Calculated properties

[r²SCAN] Cu7 Ru1 V1 in Imm2: volume = 12.1 Å³ per atom
[r²SCAN] Br3 Cs1 Cu1 Fr3 in Amm2: volume = 51.4 Å³ per atom
[GGA-PBEsol] Cd1 Sb2 Sn1 Sr1 in Cmc2_1: volume = 29.8 Å³ per atom
[GGA-PBEsol] HfVZrCrN4 in Pmm2: volume = 10.2 Å³ per atom